{"compound": "CdHg5S4Te2", "space_group": "P3m1", "system": "+1% uniaxial strain along [11-20]", "method": "DFT-r2SCAN", "volume [Å³/atom]": 29}
{"compound": "Ca2MgS3", "space_group": "Cc, no. 9", "method": "vdW-DF-cx", "calculated band gap [eV]": 3.6}
{"compound": "MgHg3ZnTe5", "space_group": "R3m, no. 160", "system": "4.5 GPa", "method": "HISS", "volume [Å³/atom]": 31}
{"compound": "stannite Cu2ZnSiTe4", "space_group": "I-42m", "system": "+2.4% biaxial strain in the (100) plane, other dimensions held", "method": "PET-OMat-S+D3(BJ) (machine-learned potential)", "lowest optical phonon at the zone centre (negative if imaginary) [cm⁻¹]": 51.10}
{"compound": "LaPd2Pt2Ag", "space_group": "Imm2", "method": "SevenNet-0 (machine-learned potential)", "lowest optical phonon at the zone centre (negative if imaginary) [cm⁻¹]": 37.63}
{"compound": "PbTe2", "space_group": "I4/mcm, no. 140", "method": "DFT-PBEsol", "lowest optical phonon at the zone centre (negative if imaginary) [cm⁻¹]": -30.00}
{"compound": "Ag2Cu2BiSb", "space_group": "P-4m2", "method": "DFT-PBEsol", "volume [Å³/atom]": 20}
{"compound": "YCuGe", "space_group": "P63mc, no. 186", "method": "MACE-MPA-0 (machine-learned potential)", "lowest optical phonon at the zone centre (negative if imaginary) [cm⁻¹]": 63.24}